Computed values

thermally driven ALD of Mo on Mo(110) with molybdenum 2,4-pentanedionate, Mo(C5H7O2)3, followed by H2, doses: 10 Pa for 2 s then 100 Pa for 10 s, with 5 s purges, acac: acetylacetonate
functional: a mean-field microkinetic model on optB88-vdW//rev-vdW-DF2 (worse than guessing on published processes)
remark: this model missed its lab check; the precursor already loosens a ligand as it lands; the model has no sink for the precursor's carbon, so any that stays limits growth; no growth of Mo, with solid MoC favoured; that may be false, as this functional puts deposition too far uphill
net Mo GPC at 100 °C: 0.00 atoms/nm²

thermally activated ALD of MoSi2 on the silicon-terminated (10-11) plane of its hexagonal form, dosing Mo(CO)6 and then SiH3Cl, doses: 10 Pa for 2 s then 100 Pa for 10 s, with 5 s purges
functional: a mean-field microkinetic model on optB88-vdW//rev-vdW-DF2 (worse than guessing on published processes)
remark: this model missed its lab check; the model has no sink for the precursor's carbon, so any that stays limits growth; no growth of MoSi2; that may be false, as this functional puts deposition too far uphill
net Mo GPC at 100 °C: 0.00 atoms/nm²
net Si GPC at 100 °C: 0.00 atoms/nm²
net Mo GPC at 200 °C: 0.00 atoms/nm²
net Si GPC at 200 °C: 0.00 atoms/nm²
net Mo GPC at 300 °C: 0.00 atoms/nm²
net Si GPC at 300 °C: 0.00 atoms/nm²